Computed values

We ran r2SCAN+rVV10 on LuYC2Br2 [Cm] and found that its net magnetization is 0.00 μ_B/atom.
When zirconium(IV) oxide [P-43m] is calculated with DFT (r2SCAN), the net magnetization is 0.00 μ_B/atom.
When CsYTe2 [P6_3/mmc] is calculated with r2SCAN+rVV10, the net magnetization is 0.00 μ_B/atom.
We ran DFT (r2SCAN) on zirconium monogermanide [Fm-3m] and found that its net magnetization is 0.00 μ_B/atom.
We ran r2SCAN+rVV10 on TlPb2Bi [P4/mmm] and found that its net magnetization is 0.00 μ_B/atom.
We ran DFT (r2SCAN) on Rb2Ca(TeO3)2 [R-3m] and found that its net magnetization is 0.00 μ_B/atom.
When K2CdF4 [I4/mmm] is calculated with vdW-DF3-opt2, the net magnetization is 0.00 μ_B/atom.
When Li6AgBiO6 [R-3m] is calculated with DFT (r2SCAN), the net magnetization is 0.00 μ_B/atom.
When Ra2YSbO6 [Fm-3m] is calculated with DFT (r2SCAN), the net magnetization is 0.00 μ_B/atom.
When LiHg2InTe4 [I-42m] is calculated with r2SCAN+rVV10, the net magnetization is 0.00 μ_B/atom.
When VW [Imma] is calculated with DFT (r2SCAN), the net magnetization is 0.00 μ_B/atom.
When Cr3Mn2ZnSi9 [I4mm] is calculated with DFT (r2SCAN), the net magnetization is 0.00 μ_B/atom.
When Zr3N [P63/mmc] is calculated with DFT (r2SCAN), the net magnetization is 0.00 μ_B/atom.
When ThIr2 [Fd-3m] is calculated with DFT (r2SCAN), the net magnetization is 0.00 μ_B/atom.
We ran DFT (r2SCAN) on CsCl-type stannous telluride and found that its net magnetization is 0.00 μ_B/atom.
When Zr3GeO8 [I-42m] is calculated with DFT (r2SCAN), the net magnetization is 0.00 μ_B/atom.
We ran hybrid DFT (HSE06) on Sr3SiO [Pnma] and found that its net magnetization is 0.00 μ_B/atom.
We ran DFT (r2SCAN) on K2NbO3(OH) [Pm] and found that its net magnetization is 0.00 μ_B/atom.
We ran r2SCAN+rVV10 on LiAlH4 [I-4] and found that its net magnetization is 0.00 μ_B/atom.
We ran DFT-PBEsol on Pd4Ag2P [P4/mmm] and found that its net magnetization is 0.00 μ_B/atom.
We ran r2SCAN+rVV10 on RbNbO2 [P6_3/mmc] and found that its net magnetization is 0.00 μ_B/atom.
When caesium platinide [P-3m1] is calculated with HSE06+D3, the net magnetization is 0.00 μ_B/atom.
When CaC2-type barium dioxide is calculated with DFT (r2SCAN), the net magnetization is 0.00 μ_B/atom.
We ran DFT (r2SCAN) on NiAlSi2 [P3m1] and found that its net magnetization is 0.00 μ_B/atom.
We ran DFT (r2SCAN) on ThSb [Pm-3m] and found that its net magnetization is 0.35 μ_B/atom.
We ran DFT-PBE on Pd2SbI2 [R3m] and found that its net magnetization is 0.00 μ_B/atom.
We ran DFT (r2SCAN) on Lu2Zr3O9 [P1] and found that its net magnetization is 0.00 μ_B/atom.
When NaY2PS2 [P-3m1] is calculated with DFT (r2SCAN), the net magnetization is 0.00 μ_B/atom.
When ZnSnGeO5 [C2/c] is calculated with hybrid DFT (HSE06), the net magnetization is 0.00 μ_B/atom.
We ran r2SCAN+rVV10 on NdPt2O4 [P4_2/mmc] (remark: 4f moments left out) and found that its net magnetization is 0.00 μ_B/atom.
We ran DFT (r2SCAN) on TcP2 [Pnnm] and found that its net magnetization is 0.00 μ_B/atom.
When AcI [P6_3/mmc] is calculated with r2SCAN+rVV10, the net magnetization is 0.00 μ_B/atom.